Simulation summary

With ωB97M-V//r²SCAN+rVV10, we obtain for the reaction In(CF3COO)* + F* + CF3COOH(g) → In(CF3COO)2* + HF(g) at a top In atom (originally bonded to 6 F) on InF3(01-12) facet (in-plane supercell area: 1.17 nm2) (remark: not checked against measurements; a state may be metastable) a ΔE of ligand uptake of -0.08 eV. With PBEsol ΔSCF on r²SCAN geometries, we obtain for a gallium–lithium defect pair (Ga_{Si}–Li_{i}) in α-quartz O2Si (space group P3_221, #154) (charge 0, atom: O with 1 Si at 1.60 Å, 1 Ga at 1.86 Å and 1 Li at 1.91 Å, 1.9 Å from the defect) (remark: such values missed their lab check) an O 1s binding energy shift with respect to the pristine bulk of -0.80 eV.